1T-TiSe2; optB88-vdW; density of states within about 0.2 eV of the Fermi level: 0.288 states/eV per atom; mean Fermi velocity: 4.009 10⁵ m/s
TaAsBr, Ge substituting for As in a sheet, 25% Ge; DFT (PBEsol) (remark: doubtful); work function: 3.55 eV
InGaZnO4 [R3m], mercury-for-gallium substitution, 1 in 4; PBE+D3(BJ); largest spin moment on one atom: 0.178 μB
SiGe(100) [Pmma], 9.9 Å film, hydrogen-capped; optB86b-vdW; electron affinity: 3.58 eV
tetragonal BiOCl, ultrathin sheet, 1 layer; revTPSS; electron affinity: 4.65 eV
BiSb3S2Te4 [Cm]; DFT (LDA); lattice constant a: 19.52 Å; lattice constant b: 4.148 Å; lattice constant c: 7.163 Å; density: 6.648 g/cm³; mean distance to the nearest neighbour: 2.841 Å; β of the conventional cell: 98.25 °
ZrSeTe [P3m1], ultrathin sheet, 2 layers; PBE+D3(BJ); cleavage energy: 0.52 J/m2
graphite (C) [P6_3/mmc], neutral oxygen interstitial defect, 36-atom cell; rev-vdW-DF2; theoretical gap between filled and empty levels: 0.000 eV
InGaAl2Sb4 [Cm], (010) surface, 8.8 Å film; PET-OMat-S (machine-learned potential); surface energy: 0.45 J/m2
NaLiNb2O6 [R3], neutral vacancy on the oxygen sublattice (4-fold site), 40-atom cell; SCAN; theoretical widest gap near the Fermi level: 3.050 eV; theoretical gap between filled and empty levels: 0.228 eV
ZrPdTe4 [C2/m]; DFT (PBE) (remark: doubtful: it includes the strain energy of another functional's geometry); formation energy: -0.48 eV/atom
rock salt HfN [Fm-3m], carbon-for-nitrogen substitution, 1 in 16; DFT (PBEsol); density of states within about 0.4 eV of the Fermi level: 0.288 states/eV per atom
TiVWN3 [Amm2], (010) surface, 5.7 Å film; DFT (PBE); surface energy: 2.74 J/m2
CoCrS2Br2 [Pmm2], ultrathin sheet, 1 layer; DFT (r2SCAN); net magnetic moment: 0.50 μB/atom
hexagonal CrSi2(0001), 10.6 Å film; DFT (PBEsol) (remark: doubtful); work function: 4.33 eV; vs experiment: CrSi2 (P6222): work function = 3.78 eV
Ba3CdF8 [Pm]; DFT (PBEsol); theoretical widest gap near the Fermi level: 4.653 eV; theoretical gap between filled and empty levels: 4.653 eV